- (101) orthorhombic Fe$_2$NiB surface (Pnma): DFT-r2SCAN γ$_{surf}$ 2.4 J m⁻²
- HfNiBi (Pmma): DFT-r2SCAN volume 22 Å³ per atom
- (100) orthorhombic Nd$_3$GaC$_3$ surface (Pmma): r2SCAN+D4 γ$_{surf}$ 1.5 J m⁻²
- orthorhombic La$_3$Rh$_6$Sb$_5$ (Pmmn): DFT-r2SCAN heat of formation -0.9 eV/atom
- zinc silicate-III (Pnma): DFT-HSE06 calculated min. direct gap 4.74 eV [experiment: Zn2SiO4 (willemite, R-3): band gap = 5.4 eV]
- rhombohedral TiTa$_2$Fe$_8$Al (R3m): DFT-r2SCAN calculated density 9.34 g/cm3, ΔE vs. competing phases 20 meV/atom, atomisation energy per atom 5.28 eV/atom, total density of states (TDOS) at E$_F$ 0.51 per eV per atom
- rhombohedral NaBa$_3$PdO$_6$ (R$\bar{3}$c): DFT-r2SCAN calculated density 6.04 g/cm3, ΔE vs. competing phases -20 meV/atom, atomisation energy per atom 4.63 eV/atom, total density of states (TDOS) at E$_F$ 0.60 per eV per atom
- (0001) ilmenite TiSnO$_3$ surface: r2SCAN+rVV10 γ$_{surf}$ 0.1 J m⁻²